First-principles data

| compound | space group | method | result |
|---|---|---|---|
| Y2Cu2O5 | Pnn2 | DFT-r2SCAN | calculated lowest direct bandgap 1.45 eV |
| Na2LiScBi2 | P-4m2 | DFT-HSE06 | calculated lowest direct bandgap 2.13 eV; calculated energy gap including spin-orbit interaction 1.12 eV |